{"formula": "intermetallic MgTiTa", "sg": "P4/nmm", "xc": "r2SCAN", "Ti 3d PDOS per atom integrated over occupied states": 2.9, "DOS-weighted average of E − EF over occupied Ti 3d states [eV]": -1.23, "Ta 5d PDOS per atom integrated over occupied states": 4.2, "DOS-weighted average of E − EF over occupied Ta 5d states [eV]": -1.72}
{"formula": "rhodium fluoride (RhF4)", "sg": "P21/c", "xc": "r²SCAN+rVV10", "Rh 4d PDOS per atom integrated over occupied states": 6.7, "centre of gravity of the occupied Rh 4d states with respect to the top of the valence band [eV]": -3.52, "F 2p PDOS per atom integrated over occupied states": 5.4, "centre of gravity of the occupied F 2p states with respect to the top of the valence band [eV]": -4.15}
{"formula": "La3YO6", "sg": "R-3", "xc": "r2SCAN", "O 2p PDOS per atom integrated over occupied states": 4.8, "centre of gravity of the occupied O 2p states with respect to the top of the valence band [eV]": -1.12}
{"formula": "intermetallic NiCu", "sg": "Cmmm", "xc": "r2SCAN", "Ni 3d PDOS per atom integrated over occupied states": 8.9, "DOS-weighted average of E − EF over occupied Ni 3d states [eV]": -1.66, "Cu 3d PDOS per atom integrated over occupied states": 9.8, "DOS-weighted average of E − EF over occupied Cu 3d states [eV]": -2.88}
{"formula": "bismuth titanium oxide (Bi4Ti3O12)", "sg": "Aea2", "xc": "r2SCAN", "O 2p PDOS per atom integrated over occupied states": 4.9, "centre of gravity of the occupied O 2p states with respect to the top of the valence band [eV]": -2.50}
{"formula": "intermetallic CaIrZnGa", "sg": "Cmc21", "xc": "r2SCAN", "Ga 4p PDOS per atom integrated over occupied states": 2.7, "DOS-weighted average of E − EF over occupied Ga 4p states [eV]": -3.05}
{"formula": "KSn2(PO4)3", "sg": "R-3c", "xc": "r2SCAN", "P 3p PDOS per atom integrated over occupied states": 1.1, "centre of gravity of the occupied P 3p states with respect to the top of the valence band [eV]": -5.11, "O 2p PDOS per atom integrated over occupied states": 5.1, "centre of gravity of the occupied O 2p states with respect to the top of the valence band [eV]": -2.77}
{"formula": "C8H18Cu3N12O6S2", "sg": "P-1", "xc": "r²SCAN+rVV10", "Cu 3d PDOS per atom integrated over occupied states": 9.3, "centre of gravity of the occupied Cu 3d states with respect to the top of the valence band [eV]": -2.31, "C 2p PDOS per atom integrated over occupied states": 2.9, "centre of gravity of the occupied C 2p states with respect to the top of the valence band [eV]": -5.56, "O 2p PDOS per atom integrated over occupied states": 4.8, "centre of gravity of the occupied O 2p states with respect to the top of the valence band [eV]": -4.08}
{"formula": "cesium magnesium chromium chloride (CsMgCrCl6)", "sg": "P312", "xc": "r²SCAN+U+rVV10", "Cs 5p PDOS per atom integrated over occupied states": 6.0, "centre of gravity of the occupied Cs 5p states with respect to the top of the valence band [eV]": -6.25, "Cr 3d PDOS per atom integrated over occupied states": 4.4, "centre of gravity of the occupied Cr 3d states with respect to the top of the valence band [eV]": -1.90, "Cl 3p PDOS per atom integrated over occupied states": 5.6, "centre of gravity of the occupied Cl 3p states with respect to the top of the valence band [eV]": -1.68}
{"formula": "intermetallic TaWMoCr", "sg": "F-43m", "xc": "r2SCAN", "Cr 3d PDOS per atom integrated over occupied states": 5.2, "DOS-weighted average of E − EF over occupied Cr 3d states [eV]": -1.66}
{"formula": "Ba2ThHfO6", "sg": "I4/m", "xc": "r2SCAN", "Hf 5d PDOS per atom integrated over occupied states": 1.8, "centre of gravity of the occupied Hf 5d states with respect to the top of the valence band [eV]": -2.53, "O 2p PDOS per atom integrated over occupied states": 5.0, "centre of gravity of the occupied O 2p states with respect to the top of the valence band [eV]": -1.53}
{"formula": "La3Sb3N", "sg": "C2/m", "xc": "r²SCAN+rVV10", "La 5d PDOS per atom integrated over occupied states": 1.8, "DOS-weighted average of E − EF over occupied La 5d states [eV]": -2.61, "La 4f PDOS per atom integrated over occupied states": 0.2, "DOS-weighted average of E − EF over occupied La 4f states [eV]": -1.95, "Sb 5s PDOS per atom integrated over occupied states": 1.6, "DOS-weighted average of E − EF over occupied Sb 5s states [eV]": -9.03}
{"formula": "lithium bismuth palladium oxide (LiBiPd2O4)", "sg": "P4/nmm", "xc": "r2SCAN", "Bi 6s PDOS per atom integrated over occupied states": 1.7, "centre of gravity of the occupied Bi 6s states with respect to the top of the valence band [eV]": -9.60, "Bi 6p PDOS per atom integrated over occupied states": 1.6, "centre of gravity of the occupied Bi 6p states with respect to the top of the valence band [eV]": -4.30, "Pd 4d PDOS per atom integrated over occupied states": 8.5, "centre of gravity of the occupied Pd 4d states with respect to the top of the valence band [eV]": -2.73}
{"formula": "Tl3SiTe3", "sg": "P-1", "xc": "r²SCAN+rVV10", "Te 5p PDOS per atom integrated over occupied states": 4.3, "centre of gravity of the occupied Te 5p states with respect to the top of the valence band [eV]": -2.12}
{"formula": "Tl2GeTe5", "sg": "P4/mbm", "xc": "r²SCAN+rVV10", "Tl 6s PDOS per atom integrated over occupied states": 1.9, "DOS-weighted average of E − EF over occupied Tl 6s states [eV]": -5.17, "Tl 6p PDOS per atom integrated over occupied states": 1.1, "Ge 4s PDOS per atom integrated over occupied states": 1.5, "DOS-weighted average of E − EF over occupied Ge 4s states [eV]": -9.51, "Ge 4p PDOS per atom integrated over occupied states": 2.5}
{"formula": "UNi5Si3", "sg": "Pnma", "xc": "r2SCAN", "Si 3p PDOS per atom integrated over occupied states": 3.0, "DOS-weighted average of E − EF over occupied Si 3p states [eV]": -4.14}